{"compound": "tetragonal Pt₂CuAg", "space_group": "P4/mmm", "method": "EAM (force field)", "bulk elastic modulus [GPa]": 215}
{"compound": "cubic NbTiMo₂", "space_group": "Fm3̄m", "method": "DFT (PBEsol)", "bulk elastic modulus [GPa]": 208}
{"compound": "rhombohedral Ta₃W₃Al₂", "space_group": "R32", "method": "EAM (force field)", "bulk elastic modulus [GPa]": 214}
{"compound": "rhombohedral ZnSiN₂", "space_group": "R3̄m", "system": "-3% [11̄00] uniaxial strain", "method": "DFT (PBEsol)", "bulk elastic modulus [GPa]": 267}
{"compound": "tetragonal NbMo₃", "space_group": "P4/mmm", "method": "DFT (PBEsol)", "bulk elastic modulus [GPa]": 256}
{"compound": "cubic PdBe", "space_group": "Pm3̄m", "system": "same cell size and shape as PdCu", "method": "PET-OMAD-S (machine-learned potential)", "bulk elastic modulus [GPa]": 83}
{"compound": "ScS", "space_group": "P63/mmc", "method": "PET-OMAD-S (machine-learned potential)", "bulk elastic modulus [GPa]": 97}
{"compound": "orthorhombic ZrCo₂Si₂", "space_group": "Fmmm", "method": "PET-OMAD-S (machine-learned potential)", "bulk elastic modulus [GPa]": 182}